Calculated properties

At the GGA-PBEsol level, the band of the Si-O stretch of OH bonded to Si (mixed with the bend of OH bonded to Si; motion of the slab's own bonds; one mode per cell) on SiO2 (amorphous, surface OSiMe3: 2.1 nm⁻², surface OH: 2.1 nm⁻²) (simulation cell of 1.5 nm²) (remark: not checked against measurements; one small patch, and a learned potential made the glass) shows an IR band intensity per simulation cell (electric field along the surface normal) of 0.0 km/mol.
At the PBE0-D3(BJ)/SMD//B3LYP-D4 level, the aqueous-phase reaction between SiHF2(SiH3) and H2O forming SiF2(OH)(SiH3) and H2 (in pure water, 1 M undissociated molecules, continuum solvation only) (remark: checked against only a few measurements) shows a G(products) − G(reactants) at 25 °C of -89.7 kJ/mol.
According to DD-PBE0, N occupying the oxygen site in amorphous 1:1:4 In-Ga-Zn oxide (remark: a learned potential made the glass; not checked against measurements, and a related check on crystals missed; the sites that gave a value needn't be typical) has a standard deviation across sites of the reaction energy ΔE for V_O (q = 0) + ½N2 → filled vacancy (q = -1) at E_F = E_CBM of 0.60 eV and a standard deviation across sites of the reaction energy ΔE for V_O (q = +2) + ½N2 → filled vacancy (q = -1) at E_F = E_CBM of 0.51 eV.
According to r2SCAN+rVV10, a full inhibitor layer of acetic acid (bound by AcOH + OH* → C2H3O2* + H2O) on amorphous Ta2O5 with 4.7×10¹⁴ OH/cm² (surface cell area 1.27 nm², 3.9 molecules nm⁻²) (remark: one patch of a glass that a learned potential made; the slab has a lower form) has a widest pinhole diameter upon removal of the most weakly adsorbed molecule of 5.7 Å.
At the rev-vdW-DF2 level, Ti(CH3CH(CH3)O)3N adsorbed on N/Ti-terminated TiN(100) (remark: this method missed its lab check) shows an energy of formation from Ti(s), CH4(g), H2O(g), NH3(g) and H2(g) of 0.27 eV.
At the PBEsol + Landauer transport level, the Σ73 (11 5 0)[001] symmetric tilt grain boundary in bcc Mo (remark: the same calculation in r2SCAN missed its lab check) shows a Sharvin-corrected specific resistance of 0.861 fΩ m², an average electron reflection coefficient of 51.9 % and a Landauer conductance divided by cross-sectional area of 0.6031 ×10¹⁵ S/m².
According to transition-state theory on rev-vdW-DF2//r2SCAN+rVV10 (no better than guessing on published processes), the initial uptake of WCl5 after the inhibitor aniline (100 Pa; a full layer wherever it stays) on bare TiN(100) against amorphous Al2O3 terminated by 7.2 OH per nm² (precursor partial pressure 10 Pa) (remark: this method missed its lab check on sticking probabilities; first steps on ideal surfaces, not a film's selectivity; one patch of a glass that a learned potential made; the limits are for a further step that takes 1 s or no time; the slab has a lower form; this approach missed its lab check on selectivity; uptake on TiN(100) is rough) has a lower limit of log10(uptake rate on TiN(100) / uptake rate on Al2O3) at 250 °C of -19.3 and a log10(r_TiN(100)/r_Al2O3) upper bound (250 °C) of 0.0.
At the RPBE//r2SCAN+rVV10 level, the reaction SiHCl3(g) → SiCl3* + H* (dissociative adsorption) at the two atoms of one dimer (bare Ge and bare Ge) on Si(001)-(2×1) with all other surface sites capped by H (surface supercell of 2.36 nm²) (remark: r2SCAN+rVV10 missed its lab check on barriers) shows a barrier height referenced to the adsorbed state of 0.55 eV, a transition-state energy relative to the separated reactants of 0.91 eV, a reverse activation barrier E_a(rev) of 1.85 eV and an overall reaction barrier, maximum energy rise from any state to a subsequent state of 0.91 eV.